When Ag3GeS3Cl [P21, #4] is calculated with r2SCAN+rVV10, at 0 K, by one route, the P_s is 39.5 μC/cm2.
We ran r2SCAN+rVV10, at 0 K, by one route on Nb10O23I4 [Cmm2, #35] and found that its P_s is 9.6 μC/cm2.
We ran r2SCAN, at 0 K, by one route on Li3VS4 [Pmn21, #31] and found that its P_s is 60.8 μC/cm2.
We ran r2SCAN, at 0 K, by one route on CeZr2O6 [Pca21, #29] and found that its P_s is 25.3 μC/cm2.
When beta-GaO(OH) is calculated with r2SCAN+rVV10, at 0 K, by one route, the P_s is 33.1 μC/cm2.
We ran r2SCAN+rVV10, at 0 K, by one route on Pb2GeBr6 [P31m, #157] and found that its P_s is 6.2 μC/cm2.
We ran r2SCAN, at 0 K, by one route on NaNbMoO6 [P21, #4] and found that its P_s is 74.2 μC/cm2.
When InO(OH) [Pmn21, #31] is calculated with r2SCAN+rVV10, at 0 K, by one route, the P_s is 13.9 μC/cm2.